DFT results

reconstructed clean C54-TiSi₂(001) after adsorption of 0.6 S per nm², simulation cell with a 1.57 nm² cross-section parallel to the surface by r2SCAN+rVV10 (remark: a rebuilt layer, which a real surface needn't reach; from a provisional projection) -> mean ICOHP of the intact back bonds to Si, Ti before the modification (surface Si bonded to 1 S of the added atoms) -2.62 eV, mean ICOHP of the intact back bonds to Si, Ti after the modification (surface Si bonded to 1 S of the added atoms) -2.47 eV